Simulation summary

Crystal	Space group	Case	Functional	Remark	Ionisation energy [eV]
PH4Br	P4/nmm	sheet, 1 layer	PBEsol+D3(BJ)	-	5.92
AsBiSe3	No. 160	two-dimensional (2D) nanosheet, 3L	mBEEF	doubtful	5.94
BiCuPdSe3 (0 0 1) surface	No. 19	slab thickness = 13.3 Å	DFT-HSE06	-	5.59
NbO5V (1 0 0) surface	No. 129	slab thickness = 13.5 Å	optPBE-vdW	-	7.74
CdSe4Sn3 (10-10) surface	No. 166	slab thickness = 6.0 Å	WC	-	4.76
HgSbAs	R3m	(11-20) surface, 7.8 Å film	DFT-PBEsol	-	4.84
MgS2 (11-20) surface	No. 166	slab thickness = 9.8 Å	DFT-PBEsol	-	4.97
K3O4V (1 0 0) surface	No. 121	slab thickness = 13.9 Å	DFT-HSE06	-	5.73
V2CdBr6	-	neutral Br vacancy (next to 1 Cd and 2 V) in a sheet, 27-atom cell	DFT-r2SCAN	not the ground state; doubtful	5.72
Pb4S3Se (0 1 0) surface	No. 11	slab thickness = 4.2 Å	DFT (LDA)	-	5.02
In5N3P2 (11-20) surface	No. 160	slab thickness = 7.5 Å	DFT-HSE06	-	5.58
Pb3Se2Te	P-3m1	(10-10) surface, 11.4 Å film	optB88-vdW	-	4.99